Calculations on Mo$_{5}$Ge$_{3}$C (P6$_{3}$/mcm) (at the r2SCAN equilibrium geometry) with DFT (PBEsol) yield a ballistic conductance per area (across the (0001) plane) of 0.671 ×10¹⁵ S/m², a ballistic conductance per area (across the (10-10) plane) of 0.392 ×10¹⁵ S/m², a ballistic conductance per area (across the (11-20) plane) of 0.395 ×10¹⁵ S/m² and a ballistic conductance per area (across the (10-11) plane) of 0.577 ×10¹⁵ S/m².

Calculations on BaPdAs (P-6m2) (at the r2SCAN equilibrium geometry) with r2SCAN + spin-orbit coupling (remark: without dispersion, so weakly bound layers or chains may lie too far apart) yield a ballistic conductance per area (across the (0001) plane) of 0.118 ×10¹⁵ S/m², a ballistic conductance per area (across the (10-10) plane) of 0.500 ×10¹⁵ S/m², a ballistic conductance per area (across the (11-20) plane) of 0.509 ×10¹⁵ S/m² and a ballistic conductance per area (across the (10-11) plane) of 0.407 ×10¹⁵ S/m².

Calculations on La$_{3}$TiSb$_{5}$ (P6$_{3}$/mcm) (at the r2SCAN equilibrium geometry) with LAK (remark: without dispersion, so weakly bound layers or chains may lie too far apart) yield a ballistic conductance per area (across the (0001) plane) of 0.301 ×10¹⁵ S/m², a ballistic conductance per area (across the (10-10) plane) of 0.145 ×10¹⁵ S/m², a ballistic conductance per area (across the (11-20) plane) of 0.147 ×10¹⁵ S/m² and a ballistic conductance per area (across the (10-11) plane) of 0.274 ×10¹⁵ S/m².

Calculations on β1-Ni$_{3}$Si with TASK (remark: not checked against measurements) yield a ballistic conductance per area (across the (001) plane) of 0.267 ×10¹⁵ S/m², a ballistic conductance per area (across the (110) plane) of 0.299 ×10¹⁵ S/m², a ballistic conductance per area (across the (111) plane) of 0.302 ×10¹⁵ S/m² and a ballistic conductance per area (mean over all planes) of 0.293 ×10¹⁵ S/m².

With r2SCAN + spin-orbit coupling, we obtain for Ru$_{2}$P (Pnma) (relaxed using the r2SCAN functional, b the shortest axis and c the longest) a ballistic conductance per area (across the (111) plane) of 0.327 ×10¹⁵ S/m².

With LAK, we obtain for CaPdCd (Pnma) (relaxed using the r2SCAN functional, b the shortest axis and c the longest) a ballistic conductance per area (across the (001) plane) of 0.475 ×10¹⁵ S/m², a ballistic conductance per area (across the (100) plane) of 0.448 ×10¹⁵ S/m², a ballistic conductance per area (across the (010) plane) of 0.484 ×10¹⁵ S/m², a ballistic conductance per area (across the (110) plane) of 0.517 ×10¹⁵ S/m², a ballistic conductance per area (across the (101) plane) of 0.454 ×10¹⁵ S/m² and a ballistic conductance per area (across the (011) plane) of 0.502 ×10¹⁵ S/m².

With LAK, we obtain for Lu2Ir3Si5 (Ibam) (r2SCAN structure, axes c < a < b) a ballistic conductance per area (across the (111) plane) of 0.272 ×10¹⁵ S/m².

Calculations on Ca$_{3}$Al$_{2}$Ge$_{2}$ (Immm) (crystal structure from r²SCAN, cell edges a, b, c in order of increasing length) with HSE06 hybrid DFT yield a ballistic conductance per area (across the (111) plane) of 0.249 ×10¹⁵ S/m².

Calculations on Co2Si-type Ni$_{2}$Ge (relaxed using the r2SCAN functional, b the shortest axis and c the longest) with HSE06 hybrid DFT yield a ballistic conductance per area (across the (111) plane) of 0.616 ×10¹⁵ S/m².

With HSE06 hybrid DFT, we obtain for CaRh$_{2}$Ge$_{2}$ (I4/mmm) (remark: not checked against measurements) a ballistic conductance per area (across the (001) plane) of 0.490 ×10¹⁵ S/m², a ballistic conductance per area (across the (100) plane) of 0.359 ×10¹⁵ S/m², a ballistic conductance per area (across the (110) plane) of 0.357 ×10¹⁵ S/m², a ballistic conductance per area (across the (101) plane) of 0.386 ×10¹⁵ S/m², a ballistic conductance per area (across the (111) plane) of 0.367 ×10¹⁵ S/m² and a ballistic conductance per area (mean over all planes) of 0.403 ×10¹⁵ S/m².

Calculations on delta-TaN (at the r2SCAN equilibrium geometry) with r2SCAN + spin-orbit coupling (remark: the lattice has imaginary phonons at 295 K in one or more functionals) yield a ballistic conductance per area (across the (001) plane) of 1.39 ×10¹⁵ S/m², a ballistic conductance per area (across the (110) plane) of 1.55 ×10¹⁵ S/m² and a ballistic conductance per area (across the (111) plane) of 1.58 ×10¹⁵ S/m².

With DFT (PBEsol), we obtain for Nb$_{5}$Ge$_{3}$B (P6$_{3}$/mcm) (at the r2SCAN equilibrium geometry) a ballistic conductance per area (across the (0001) plane) of 0.544 ×10¹⁵ S/m², a ballistic conductance per area (across the (10-10) plane) of 0.438 ×10¹⁵ S/m², a ballistic conductance per area (across the (11-20) plane) of 0.440 ×10¹⁵ S/m² and a ballistic conductance per area (across the (10-11) plane) of 0.494 ×10¹⁵ S/m².